With DFT-LDA, we obtain for SnSi2Ge3 (Cm) an average volume per atom of 23 Å³ per atom.